{"compound": "Ti3MoN4", "space_group": "Pm-3m", "method": "r²SCAN", "modulus of rigidity [GPa]": 166, "modulus of elasticity in tension [GPa]": 422}
{"compound": "Fe7Ni5", "space_group": "P4/mmm", "method": "r²SCAN", "volume per atom [Å³/atom]": 11}
{"compound": "Nb2AlB6", "space_group": "P6/mmm", "method": "r²SCAN", "density ρ [g/cm3]": 5.68, "ΔE vs. competing phases [meV per atom]": 43, "cohesive energy (E_coh) [eV atom⁻¹]": 6.47, "density of states at the Fermi level [per eV per atom]": 0.28}
{"compound": "(10-10)-oriented Fe4AlGe surface", "space_group": "P3m1", "method": "r²SCAN", "E_surf [J m-2]": 1.8}
{"compound": "(1 0 0)-oriented ThRuSi2 surface", "space_group": "P21/m", "method": "r²SCAN", "WF [eV]": 3.1}
{"compound": "Pd3S8", "space_group": "R-3", "method": "r²SCAN", "modulus of rigidity [GPa]": 21, "modulus of elasticity in tension [GPa]": 58}
{"compound": "Ti5ZnGa3", "space_group": "P63/mcm", "method": "r²SCAN", "maximum magnetic moment on an individual atom [Bohr magnetons]": 0.51, "J_s [T]": 0.00, "magnitude of the spin polarisation P at the Fermi energy [%]": 0.00, "ferromagnetic stabilization energy relative to the lowest competing magnetic order [meV per magnetic atom]": -5}
{"compound": "Ba3Al2P4", "space_group": "Pnma", "method": "r²SCAN", "net magnetic moment μ [μ_B/atom]": 0.0}
{"compound": "HgIn2Te2", "space_group": "P21/m", "method": "r²SCAN", "enthalpy of formation [eV atom⁻¹]": -0.3}
{"compound": "MnFe5", "space_group": "Amm2", "method": "r²SCAN", "density ρ [g/cm3]": 7.34, "ΔE vs. competing phases [meV per atom]": 150, "cohesive energy (E_coh) [eV atom⁻¹]": 4.28, "density of states at the Fermi level [per eV per atom]": 0.71}
{"compound": "Rb2Na(CO3)F", "space_group": "C2", "method": "r²SCAN", "density ρ [g/cm3]": 3.44, "ΔE vs. competing phases [meV per atom]": 51, "cohesive energy (E_coh) [eV atom⁻¹]": 4.55}
{"compound": "(1 0 2)-oriented Th4NiGe8 surface", "space_group": "Pmm2", "system": "no spin", "method": "r²SCAN", "E_surf [J m-2]": 1.0}
{"compound": "AgZn2GaSe4", "space_group": "I-42m", "method": "r²SCAN+rVV10", "volume per atom [Å³/atom]": 23}
{"compound": "NiBi3", "space_group": "Pnma", "method": "r²SCAN+rVV10", "density ρ [g/cm3]": 10.90, "ΔE vs. competing phases [meV per atom]": 13, "cohesive energy (E_coh) [eV atom⁻¹]": 3.13, "density of states at the Fermi level [per eV per atom]": 0.46, "lab value": "density = 10.9 g/cm³ (single crystal, X-ray density, X-ray diffraction)"}
{"compound": "Ba3Si4P6", "space_group": "P21/m", "method": "derived from diffusion Monte Carlo on cohesion (with LDA's fixed nodes) and from the RPA on formation and cohesion (on r²SCAN's orbitals)", "RPA underbinding in the cohesive energy [eV atom⁻¹]": 0.06}
{"compound": "Rh2Pb3", "space_group": "R-3c", "method": "r²SCAN", "enthalpy of formation [eV atom⁻¹]": -0.1}